Simulation summary

## tetragonal NiPt$_5$Ag$_2$ [I4/mmm]
r²SCAN results
plasma energy: 4.73 eV
rms Fermi velocity ⟨v_F²⟩^(1/2): 4.10 ×10⁵ m/s
product of resistivity and mean free path: 11.8 ×10⁻¹⁶ Ω m²
smallest principal plasma frequency: 3.50 eV
ħω_p (max): 5.23 eV
resistivity–mean free path product along the best axis: 9.44 ×10⁻¹⁶ Ω m²

## Ni2RhSb [P4/mmm]
r²SCAN results
plasma energy: 2.90 eV
rms Fermi velocity ⟨v_F²⟩^(1/2): 2.96 ×10⁵ m/s
product of resistivity and mean free path: 18.2 ×10⁻¹⁶ Ω m²
smallest principal plasma frequency: 2.42 eV
ħω_p (max): 3.11 eV
resistivity–mean free path product along the best axis: 16.3 ×10⁻¹⁶ Ω m²

## tetragonal CaSc$_2$Ni$_2$ [P4/mbm]
r²SCAN results
plasma energy: 3.34 eV
rms Fermi velocity ⟨v_F²⟩^(1/2): 3.36 ×10⁵ m/s
product of resistivity and mean free path: 15.4 ×10⁻¹⁶ Ω m²
smallest principal plasma frequency: 3.32 eV
ħω_p (max): 3.38 eV
resistivity–mean free path product along the best axis: 14.3 ×10⁻¹⁶ Ω m²

## PdAgZnGa [F-43m]
r²SCAN results
plasma energy: 8.46 eV
rms Fermi velocity ⟨v_F²⟩^(1/2): 12.2 ×10⁵ m/s
product of resistivity and mean free path: 8.36 ×10⁻¹⁶ Ω m²

## tetragonal CrFe$_2$Pt [P4/mmm]
r²SCAN results
plasma energy: 4.32 eV
rms Fermi velocity ⟨v_F²⟩^(1/2): 5.20 ×10⁵ m/s
product of resistivity and mean free path: 14.6 ×10⁻¹⁶ Ω m²
smallest principal plasma frequency: 4.17 eV
ħω_p (max): 4.40 eV
resistivity–mean free path product along the best axis: 13.4 ×10⁻¹⁶ Ω m²

## Sr2NiSn6 [P-3m1]
r²SCAN results
plasma energy: 4.58 eV
rms Fermi velocity ⟨v_F²⟩^(1/2): 7.50 ×10⁵ m/s
product of resistivity and mean free path: 18.9 ×10⁻¹⁶ Ω m²
smallest principal plasma frequency: 4.05 eV
ħω_p (max): 4.83 eV
resistivity–mean free path product along the best axis: 17.2 ×10⁻¹⁶ Ω m²

## orthorhombic V$_3$Ru [Immm]
r²SCAN results
plasma energy: 5.61 eV
rms Fermi velocity ⟨v_F²⟩^(1/2): 5.02 ×10⁵ m/s
product of resistivity and mean free path: 8.78 ×10⁻¹⁶ Ω m²
smallest principal plasma frequency: 5.38 eV
ħω_p (max): 5.77 eV
resistivity–mean free path product along the best axis: 8.35 ×10⁻¹⁶ Ω m²

## Mg3InSe4 [P-43m]
r²SCAN+rVV10 results
plasma energy: 2.30 eV
rms Fermi velocity ⟨v_F²⟩^(1/2): 4.40 ×10⁵ m/s
product of resistivity and mean free path: 41.4 ×10⁻¹⁶ Ω m²

## monoclinic Ca$_3$Ni$_4$Si$_2$ [C2/m]
r²SCAN results
plasma energy: 4.09 eV
rms Fermi velocity ⟨v_F²⟩^(1/2): 4.96 ×10⁵ m/s
product of resistivity and mean free path: 16.3 ×10⁻¹⁶ Ω m²
smallest principal plasma frequency: 1.50 eV
ħω_p (max): 6.22 eV
resistivity–mean free path product along the best axis: 8.10 ×10⁻¹⁶ Ω m²

## tetragonal TiV$_4$Ru$_5$ [P4/mmm]
r²SCAN results
plasma energy: 4.66 eV
rms Fermi velocity ⟨v_F²⟩^(1/2): 3.55 ×10⁵ m/s
product of resistivity and mean free path: 9.11 ×10⁻¹⁶ Ω m²
smallest principal plasma frequency: 3.92 eV
ħω_p (max): 4.98 eV
resistivity–mean free path product along the best axis: 7.75 ×10⁻¹⁶ Ω m²

## rhombohedral Sr$_2$Cu$_5$Au$_{12}$ [R-3m]
r²SCAN results
plasma energy: 5.20 eV
rms Fermi velocity ⟨v_F²⟩^(1/2): 8.38 ×10⁵ m/s
product of resistivity and mean free path: 16.1 ×10⁻¹⁶ Ω m²
smallest principal plasma frequency: 4.43 eV
ħω_p (max): 6.48 eV
resistivity–mean free path product along the best axis: 11.2 ×10⁻¹⁶ Ω m²

## orthorhombic BaSbAs [Amm2]
r²SCAN+rVV10 results
plasma energy: 2.72 eV
rms Fermi velocity ⟨v_F²⟩^(1/2): 5.58 ×10⁵ m/s
product of resistivity and mean free path: 41.0 ×10⁻¹⁶ Ω m²
smallest principal plasma frequency: 0.82 eV
ħω_p (max): 3.80 eV
resistivity–mean free path product along the best axis: 24.9 ×10⁻¹⁶ Ω m²

## hexagonal Au$_2$InBi$_2$ [P6$_3$/mmc]
r²SCAN+rVV10 results
plasma energy: 5.22 eV
rms Fermi velocity ⟨v_F²⟩^(1/2): 8.68 ×10⁵ m/s
product of resistivity and mean free path: 17.2 ×10⁻¹⁶ Ω m²
smallest principal plasma frequency: 4.77 eV
ħω_p (max): 6.02 eV
resistivity–mean free path product along the best axis: 13.1 ×10⁻¹⁶ Ω m²

## monoclinic Fe$_3$PdP$_8$ [P2/m]
r²SCAN results
plasma energy: 2.30 eV
rms Fermi velocity ⟨v_F²⟩^(1/2): 4.80 ×10⁵ m/s
product of resistivity and mean free path: 45.6 ×10⁻¹⁶ Ω m²
smallest principal plasma frequency: 1.00 eV
ħω_p (max): 3.39 eV
resistivity–mean free path product along the best axis: 21.1 ×10⁻¹⁶ Ω m²

## TiNbNi2Si4 [P4mm]
r²SCAN results
plasma energy: 2.83 eV
rms Fermi velocity ⟨v_F²⟩^(1/2): 3.27 ×10⁵ m/s
product of resistivity and mean free path: 21.8 ×10⁻¹⁶ Ω m²
smallest principal plasma frequency: 2.38 eV
ħω_p (max): 3.03 eV
resistivity–mean free path product along the best axis: 19.7 ×10⁻¹⁶ Ω m²

## La5Mg [P4/mmm]
r²SCAN results
plasma energy: 2.95 eV
rms Fermi velocity ⟨v_F²⟩^(1/2): 3.18 ×10⁵ m/s
product of resistivity and mean free path: 19.1 ×10⁻¹⁶ Ω m²
smallest principal plasma frequency: 2.25 eV
ħω_p (max): 3.24 eV
resistivity–mean free path product along the best axis: 15.9 ×10⁻¹⁶ Ω m²

## ThAg3I2Br6 [C2/m]
r²SCAN+rVV10 results
plasma energy: 1.24 eV
rms Fermi velocity ⟨v_F²⟩^(1/2): 1.68 ×10⁵ m/s
product of resistivity and mean free path: 58.2 ×10⁻¹⁶ Ω m²
smallest principal plasma frequency: 1.10 eV
ħω_p (max): 1.37 eV
resistivity–mean free path product along the best axis: 50.9 ×10⁻¹⁶ Ω m²

## orthorhombic Mg$_2$Ag$_3$Al [Cmcm]
r²SCAN results
plasma energy: 7.05 eV
rms Fermi velocity ⟨v_F²⟩^(1/2): 11.3 ×10⁵ m/s
product of resistivity and mean free path: 11.6 ×10⁻¹⁶ Ω m²
smallest principal plasma frequency: 6.68 eV
ħω_p (max): 7.72 eV
resistivity–mean free path product along the best axis: 10.5 ×10⁻¹⁶ Ω m²

## MgRhSb [F-43m]
r²SCAN results
plasma energy: 6.72 eV
rms Fermi velocity ⟨v_F²⟩^(1/2): 7.87 ×10⁵ m/s
product of resistivity and mean free path: 8.80 ×10⁻¹⁶ Ω m²

## tetragonal Ca$_2$Au$_3$ZnGa$_4$ [P-4m2]
r²SCAN results
plasma energy: 6.01 eV
rms Fermi velocity ⟨v_F²⟩^(1/2): 8.41 ×10⁵ m/s
product of resistivity and mean free path: 11.7 ×10⁻¹⁶ Ω m²
smallest principal plasma frequency: 5.38 eV
ħω_p (max): 6.30 eV
resistivity–mean free path product along the best axis: 10.3 ×10⁻¹⁶ Ω m²

## CoPd2Ag [R-3m]
r²SCAN results
plasma energy: 6.36 eV
rms Fermi velocity ⟨v_F²⟩^(1/2): 5.35 ×10⁵ m/s
product of resistivity and mean free path: 8.08 ×10⁻¹⁶ Ω m²
smallest principal plasma frequency: 5.52 eV
ħω_p (max): 6.75 eV
resistivity–mean free path product along the best axis: 6.68 ×10⁻¹⁶ Ω m²

## rhombohedral Ta$_4$NbSe$_{10}$ [R3m]
r²SCAN+rVV10 results
plasma energy: 1.89 eV
rms Fermi velocity ⟨v_F²⟩^(1/2): 2.61 ×10⁵ m/s
product of resistivity and mean free path: 39.6 ×10⁻¹⁶ Ω m²
smallest principal plasma frequency: 0.67 eV
ħω_p (max): 2.26 eV
resistivity–mean free path product along the best axis: 27.2 ×10⁻¹⁶ Ω m²

## orthorhombic Sr$_6$AgSi$_2$ [Immm]
r²SCAN results
plasma energy: 1.57 eV
rms Fermi velocity ⟨v_F²⟩^(1/2): 3.23 ×10⁵ m/s
product of resistivity and mean free path: 69.6 ×10⁻¹⁶ Ω m²
smallest principal plasma frequency: 1.25 eV
ħω_p (max): 1.98 eV
resistivity–mean free path product along the best axis: 51.6 ×10⁻¹⁶ Ω m²

## rhombohedral Hf$_3$Rh$_4$Zn [R-3m]
r²SCAN results
plasma energy: 4.57 eV
rms Fermi velocity ⟨v_F²⟩^(1/2): 4.12 ×10⁵ m/s
product of resistivity and mean free path: 10.5 ×10⁻¹⁶ Ω m²
smallest principal plasma frequency: 4.54 eV
ħω_p (max): 4.58 eV
resistivity–mean free path product along the best axis: 10.2 ×10⁻¹⁶ Ω m²

## monoclinic Zr$_3$Ni$_2$Pt$_2$As$_4$ [Pm]
r²SCAN results
plasma energy: 1.05 eV
rms Fermi velocity ⟨v_F²⟩^(1/2): 1.72 ×10⁵ m/s
product of resistivity and mean free path: 82.4 ×10⁻¹⁶ Ω m²
smallest principal plasma frequency: 0.87 eV
ħω_p (max): 1.16 eV
resistivity–mean free path product along the best axis: 63.7 ×10⁻¹⁶ Ω m²

## tetragonal La$_4$Cu$_3$Bi$_8$ [P-4m2]
r²SCAN+rVV10 results
plasma energy: 4.21 eV
rms Fermi velocity ⟨v_F²⟩^(1/2): 7.26 ×10⁵ m/s
product of resistivity and mean free path: 23.6 ×10⁻¹⁶ Ω m²
smallest principal plasma frequency: 1.26 eV
ħω_p (max): 5.08 eV
resistivity–mean free path product along the best axis: 16.5 ×10⁻¹⁶ Ω m²

## rhombohedral MnAgAu$_4$Al$_2$ [R-3m]
r²SCAN results
plasma energy: 5.82 eV
rms Fermi velocity ⟨v_F²⟩^(1/2): 8.35 ×10⁵ m/s
product of resistivity and mean free path: 13.5 ×10⁻¹⁶ Ω m²
smallest principal plasma frequency: 5.02 eV
ħω_p (max): 6.18 eV
resistivity–mean free path product along the best axis: 12.1 ×10⁻¹⁶ Ω m²

## tetragonal CaBi$_2$Cu$_2$O$_4$Te$_2$ [I4/mmm]
r²SCAN+rVV10 results
plasma energy: 2.83 eV
rms Fermi velocity ⟨v_F²⟩^(1/2): 4.50 ×10⁵ m/s
product of resistivity and mean free path: 30.5 ×10⁻¹⁶ Ω m²
smallest principal plasma frequency: 1.15 eV
ħω_p (max): 3.37 eV
resistivity–mean free path product along the best axis: 22.4 ×10⁻¹⁶ Ω m²

## Mg4Pt2InGe [P-6m2]
r²SCAN results
plasma energy: 4.59 eV
rms Fermi velocity ⟨v_F²⟩^(1/2): 9.74 ×10⁵ m/s
product of resistivity and mean free path: 23.7 ×10⁻¹⁶ Ω m²
smallest principal plasma frequency: 1.28 eV
ħω_p (max): 5.55 eV
resistivity–mean free path product along the best axis: 16.3 ×10⁻¹⁶ Ω m²

## tetragonal Pd$_2$AgAu [I4/mmm]
r²SCAN results
plasma energy: 5.71 eV
rms Fermi velocity ⟨v_F²⟩^(1/2): 6.78 ×10⁵ m/s
product of resistivity and mean free path: 11.4 ×10⁻¹⁶ Ω m²
smallest principal plasma frequency: 5.59 eV
ħω_p (max): 5.95 eV
resistivity–mean free path product along the best axis: 11.0 ×10⁻¹⁶ Ω m²

## LaRhPd [Imma]
r²SCAN results
plasma energy: 3.41 eV
rms Fermi velocity ⟨v_F²⟩^(1/2): 3.90 ×10⁵ m/s
product of resistivity and mean free path: 17.0 ×10⁻¹⁶ Ω m²
smallest principal plasma frequency: 3.28 eV
ħω_p (max): 3.64 eV
resistivity–mean free path product along the best axis: 15.1 ×10⁻¹⁶ Ω m²

## orthorhombic Mg$_4$NiBi [Immm]
r²SCAN results
plasma energy: 3.83 eV
rms Fermi velocity ⟨v_F²⟩^(1/2): 5.53 ×10⁵ m/s
product of resistivity and mean free path: 19.5 ×10⁻¹⁶ Ω m²
smallest principal plasma frequency: 3.20 eV
ħω_p (max): 4.17 eV
resistivity–mean free path product along the best axis: 16.5 ×10⁻¹⁶ Ω m²